{"compound": "amorphous InGaZnO4", "system": "Ga atom (bonded to 4 O; 2.97 Å from the defect) at interstitial H (charge +1; as a hydroxyl; nearest metals Ga at 2.4 Å, Zn at 2.5 Å, Zn at 2.7 Å, Zn at 2.8 Å and Ga at 3.0 Å)", "method": "LAK on r2SCAN geometries", "remark": "such values missed their lab check; a learned potential made the glass", "⁷¹Ga quadrupole coupling constant (C_Q) [MHz]": 13.9}
{"compound": "amorphous form of Ga2O3", "system": "Ga atom (bonded to 5 O; 2.65 Å from the defect) at interstitial H (charge +1; as a hydroxyl; nearest metals Ga at 2.4 Å, Ga at 2.5 Å, Ga at 2.6 Å, Ga at 2.6 Å and Ga at 2.7 Å)", "method": "LAK on r2SCAN geometries", "remark": "such values missed their lab check; a learned potential made the glass", "⁷¹Ga quadrupole coupling constant (C_Q) [MHz]": -15.8}